Calculations on Ga6ScHf2La3 (#65) with r²SCAN (remark: doubtful: the cell and its end members may not have kept one structure) yield an energy of mixing from LaScGa2 and LaHfGa2 in the P4/mmm structure of 0.686 meV/atom.